Computed values

[GAM] ZnLuAlSeTe3 in P1: volume = 35 Å³ per atom